Computed values

We ran DD-PBE0 on HSE06 geometries on Nb on Zr's site next to interstitial H in monoclinic ZrO2 (space group P21/c) (charge +1, spin 1/2, about C1 symmetry, nucleus: Zr with 7 O at 2.05 to 2.26 Å, 3.41 Å from the atom with the most spin) (remark: hardly checked against measurements for such a metal; the isotropic part lacks core polarization) and found that its Zr-91 spin-dipolar hyperfine constant A_dip (A∥ = A_iso + 2A_dip) is 0.50 MHz. When substitutional nitrogen on the oxygen site neighboring substitutional tungsten on the hafnium site (NO–WHf) in ordered Hf0.5Zr0.5O2 (space group Pc, monoclinic) (polar orthorhombic phase, Hf and Zr in alternate (001) planes, charge -1, spin 1, on the O site with 2 Hf and 2 Zr at a mean 2.19 Å, about C1 symmetry, nucleus: Zr with 6 O at 2.07 to 2.27 Å and 1 N at 2.09 Å, 3.4 Å from the atom with the most spin) is calculated with PBEsol on HSE06 geometries (remark: hardly checked against measurements for such a metal; the isotropic part lacks core polarization), the Zr-91 spin-dipolar hyperfine constant A_dip (A∥ = A_iso + 2A_dip) is 0.53 MHz.